Calculated properties

| formula | symmetry | functional | average imaginary part of the interband relative permittivity (800–2500 nm) |
|---|---|---|---|
| CaMg4Sn2 | P42/mnm | DFT-r2SCAN | 28 |
| tetragonal TaNbMn | I4mm | DFT-r2SCAN | 33 |
| orthorhombic NbRhB3 | Cmcm | DFT-r2SCAN | 37 |
| tetragonal Au6Zn | P4/mmm | DFT-r2SCAN | 43 |
| BaAgAu2Zn | I-4m2 | DFT-r2SCAN | 29 |
| MnPd7Sb2 | I4/mmm | DFT-r2SCAN | 30 |
| NbPd14In | P4/mmm | DFT-r2SCAN | 55 |
| orthorhombic Ba3Pt3Ga8 | Immm | DFT-r2SCAN | 26 |
| tetragonal Zr2Pd2Sn | P4/mbm | DFT-r2SCAN | 32 |
| tetragonal Y2Ni3IrP4 | P-4m2 | DFT-r2SCAN | 32 |
| tetragonal SrFeRuGe2 | I-4m2 | DFT-r2SCAN | 20 |
| tetragonal HfZrTa2Si2 | I4mm | DFT-r2SCAN | 31 |
| orthorhombic HfTaGe | Pnma | DFT-r2SCAN | 35 |
| tetragonal Ta5W4Ru | P4/mmm | DFT-r2SCAN | 44 |
| tetragonal Ti2CrIn | P4/mmm | DFT-r2SCAN | 25 |
| tetragonal Hf2MnPd | P4/mmm | DFT-r2SCAN | 24 |
| monoclinic MoRhPt3 | Cm | DFT-r2SCAN | 80 |
| orthorhombic YSc3 | Imm2 | DFT-r2SCAN | 26 |
| orthorhombic ScRuPdAl | Pmmm | DFT-r2SCAN | 34 |
| hexagonal Nb4InB2P | P-6m2 | DFT-r2SCAN | 34 |
| orthorhombic Ba2HfAs3 | Cmcm | r2SCAN+rVV10 | 2.8 |
| MgPdAu4 | C2/m | DFT-r2SCAN | 25 |
| orthorhombic Ir2InB2 | Fddd | DFT-r2SCAN | 14 |
| tetragonal Ti2NbAl5 | I4/mmm | DFT-r2SCAN | 28 |